Crystal  Symmetry  Case  Method  Remark  Result
GaAl$_3$As$_2$PSb  #6  biaxial ε$_∥$ = -1%, (001) plane  GFN1-xTB (tight binding)  -  E$_{strained}$ − E$_{unstrained}$ 1.865 meV per atom; average in-plane stress (σ$_{xx}$ + σ$_{yy}$)/2 (tensile > 0) -1.316 GPa
Ga$_3$BP$_4$  #160  -2% [0001] uniaxial strain  PBEsol  -  E$_{strained}$ − E$_{unstrained}$ 4.569 meV per atom; uniaxial stress (tension positive) -4.076 GPa
rutile SnO$_2$  #136  biaxial ε$_∥$ = +1.2%, (110) plane  PBEsol  -  E$_{strained}$ − E$_{unstrained}$ 5.168 meV per atom; average in-plane stress (σ$_{xx}$ + σ$_{yy}$)/2 (tensile > 0) 5.715 GPa
TaPtSe$_3$Te  #8  -3.6% equibiaxial strain in (100), other strain components zero  r2SCAN+D3(BJ)  -  E$_{strained}$ − E$_{unstrained}$ 30.23 meV per atom; average in-plane stress (σ$_{xx}$ + σ$_{yy}$)/2 (tensile > 0) -6.272 GPa
kesterite-type Cu2GeS4Zn  -  (110)-plane biaxial strain: -3%  r²SCAN  -  E$_{strained}$ − E$_{unstrained}$ 16.85 meV per atom; average in-plane stress (σ$_{xx}$ + σ$_{yy}$)/2 (tensile > 0) -4.932 GPa
Ba$_2$SSe  #166  -2.4% uniaxial deformation along [0001], cell otherwise fixed  PBEsol  -  E$_{strained}$ − E$_{unstrained}$ 4.196 meV per atom; uniaxial stress (tension positive) -1.593 GPa
chalcopyrite AgGaS2  I-42d  +3% biaxial strain in the (110) plane  LDA  -  E$_{strained}$ − E$_{unstrained}$ 14.00 meV per atom; average in-plane stress (σ$_{xx}$ + σ$_{yy}$)/2 (tensile > 0) 3.601 GPa
CuAlSTe  #9  +3% equibiaxial strain in (001), other strain components zero  r²SCAN  -  E$_{strained}$ − E$_{unstrained}$ 17.25 meV per atom; average in-plane stress (σ$_{xx}$ + σ$_{yy}$)/2 (tensile > 0) 3.829 GPa
BiTlF$_6$  #148  biaxial ε$_∥$ = +2.4%, (10-10) plane  r²SCAN  -  E$_{strained}$ − E$_{unstrained}$ 2.212 meV per atom; average in-plane stress (σ$_{xx}$ + σ$_{yy}$)/2 (tensile > 0) 0.894 GPa
CdSnO3  P21/m  -1.5% uniaxial strain along [010]  PBEsol  -  E$_{strained}$ − E$_{unstrained}$ 1.794 meV per atom; uniaxial stress (tension positive) -2.571 GPa
InBN2  P-4m2  +3% uniaxial strain along [001]  mBEEF  -  E$_{strained}$ − E$_{unstrained}$ 9.167 meV per atom; uniaxial stress (tension positive) 10.32 GPa
Ga$_4$N$_3$As  #156  biaxial ε$_∥$ = +1.5%, (10-10) plane  r²SCAN  doubtful  E$_{strained}$ − E$_{unstrained}$ 4.404 meV per atom
MgV2S6  C2/m  -3% biaxial strain in the (001) plane  PET-OMAD-S (machine-learned potential)  -  E$_{strained}$ − E$_{unstrained}$ 6.538 meV per atom; average in-plane stress (σ$_{xx}$ + σ$_{yy}$)/2 (tensile > 0) -1.331 GPa
MgCN$_2$  #166  +1% [0001] uniaxial strain  r²SCAN  -  E$_{strained}$ − E$_{unstrained}$ 1.254 meV per atom; uniaxial stress (tension positive) 3.767 GPa
HfTe  I41md  +2.25% shear strain between [110] and [001]  r2SCAN+SOC  -  E$_{strained}$ − E$_{unstrained}$ 1.907 meV per atom; τ 1.160 GPa
TeSe$_2$  #5  -0.8% [010] uniaxial strain  optPBE-vdW  doubtful: it relaxed to a cell whose proportions differ from the given one's by over 8%  E$_{strained}$ − E$_{unstrained}$ 0.137 meV per atom; uniaxial stress (tension positive) -0.136 GPa
TlInCl$_3$  #146  biaxial ε$_∥$ = -0.75%, (0001) plane  PBEsol  -  E$_{strained}$ − E$_{unstrained}$ 0.207 meV per atom; average in-plane stress (σ$_{xx}$ + σ$_{yy}$)/2 (tensile > 0) -0.137 GPa
Sr$_4$SnTe$_5$  #139  +0.75% [001] uniaxial strain  MACE-MPA-0 (machine-learned potential)  -  E$_{strained}$ − E$_{unstrained}$ 0.523 meV per atom; uniaxial stress (tension positive) 0.597 GPa
LaLuCu$_2$O$_2$Se$_2$  #99  biaxial ε$_∥$ = +2%, (100) plane  r²SCAN  -  E$_{strained}$ − E$_{unstrained}$ 6.950 meV per atom; average in-plane stress (σ$_{xx}$ + σ$_{yy}$)/2 (tensile > 0) 3.195 GPa
CsRbMg$_3$SiAs$_4$  #3  applied [010]–[100] shear of +1.5%  r²SCAN  -  E$_{strained}$ − E$_{unstrained}$ 0.538 meV per atom; τ 0.411 GPa
rock-salt TiN  Fm-3m  +1.2% biaxial strain in the (111) plane  GFN1-xTB (tight binding)  -  E$_{strained}$ − E$_{unstrained}$ 3.596 meV per atom; average in-plane stress (σ$_{xx}$ + σ$_{yy}$)/2 (tensile > 0) 4.491 GPa
BeZnS2  R3m  -1.6% biaxial strain in the (0001) plane  MACE-MPA-0 (machine-learned potential)  -  E$_{strained}$ − E$_{unstrained}$ 4.651 meV per atom; average in-plane stress (σ$_{xx}$ + σ$_{yy}$)/2 (tensile > 0) -2.760 GPa
SnSiO$_4$  #82  -2.4% [100] uniaxial strain  PBEsol  -  E$_{strained}$ − E$_{unstrained}$ 1.259 meV per atom; uniaxial stress (tension positive) -0.808 GPa
2H delafossite YCuO$_2$  -  +0.8% [0001] uniaxial strain  PET-OMat-S (machine-learned potential)  -  E$_{strained}$ − E$_{unstrained}$ 0.651 meV per atom; uniaxial stress (tension positive) 1.710 GPa
CuCNS  #186  applied [0001]–[1-100] shear of +5.4%  r²SCAN  -  E$_{strained}$ − E$_{unstrained}$ 1.268 meV per atom; τ 0.450 GPa
Sc$_3$Te$_2$Se  #164  -3% [0001] uniaxial strain  MACE-MPA-0 (machine-learned potential)  -  E$_{strained}$ − E$_{unstrained}$ 3.583 meV per atom; uniaxial stress (tension positive) -1.581 GPa
CsBrF$_2$  #58  biaxial ε$_∥$ = +1%, (010) plane  r²SCAN  -  E$_{strained}$ − E$_{unstrained}$ 0.359 meV per atom; average in-plane stress (σ$_{xx}$ + σ$_{yy}$)/2 (tensile > 0) 0.204 GPa
Ni3Si  Pm-3m  -1% uniaxial strain along [110]  GFN1-xTB (tight binding)  -  E$_{strained}$ − E$_{unstrained}$ 0.075 meV per atom; uniaxial stress (tension positive) -0.520 GPa
CaCuTeF  #129  +1.5% equibiaxial strain in (001), other strain components zero  LDA  -  E$_{strained}$ − E$_{unstrained}$ 4.012 meV per atom; average in-plane stress (σ$_{xx}$ + σ$_{yy}$)/2 (tensile > 0) 2.313 GPa
Mn2B2Si  Cmmm  -1.6% biaxial strain in the (001) plane  PET-OMat-S (machine-learned potential)  doubtful: it relaxed to a cell whose proportions differ from the given one's by over 8%  E$_{strained}$ − E$_{unstrained}$ 4.263 meV per atom; average in-plane stress (σ$_{xx}$ + σ$_{yy}$)/2 (tensile > 0) -3.203 GPa
GaAl$_2$As$_2$Sb  #44  +3.6% equibiaxial strain in (010), other strain components zero  r2SCAN+D4  -  E$_{strained}$ − E$_{unstrained}$ 31.27 meV per atom; average in-plane stress (σ$_{xx}$ + σ$_{yy}$)/2 (tensile > 0) 5.268 GPa
rhombohedral BaBiO$_3$  -  +1.6% [0001] uniaxial strain  PET-OMat-S (machine-learned potential)  -  E$_{strained}$ − E$_{unstrained}$ 1.572 meV per atom; uniaxial stress (tension positive) 1.792 GPa